* Cs$_{2}$Cu$_{2}$Cd$_{2}$SeS$_{3}$ (space group Cm, No. 8): DFT (PBEsol) average high-frequency dielectric constant 5.325, directionally averaged long-wavelength refractive index 2.308
* MgZn$_{3}$C$_{4}$N$_{8}$ (space group R$\bar{3}$m, No. 166): DFT (r2SCAN) effective mass of electrons 0.63 m₀
* mercury zinc telluride Hg$_{3}$ZnTe$_{4}$ (space group Amm2, No. 38): DFT (r2SCAN) cell length a 4.557 Å, b 9.140 Å, lattice constant c 12.94 Å
* BaNiSn (space group P213): DFT (PBEsol) average DOS within approximately ±0.4 eV of the Fermi level 0.436 states/eV per atom, G$_{VRH}$ 18.89 GPa, Hill-averaged Young's modulus 50.54 GPa, elastic modulus C$_{11}$ 76.62 GPa, elastic modulus C$_{12}$ 39.71 GPa, elastic modulus C$_{44}$ 19.18 GPa